Calculated properties

Compound & Space group & Case & Method & Remark & Result \\
\hline
ScMn2SbO6 & R3 & - & PBE & not the ground state & magnetic moment per atom 1.00 μ_B/atom \\
orthorhombic Cd$_3$HgSe$_2$Te$_2$ & Pmm2, orthorhombic & biaxial ε$_∥$ = -1%, (001) plane & LDA & - & mean atomic volume 30.2 Å³/atom \\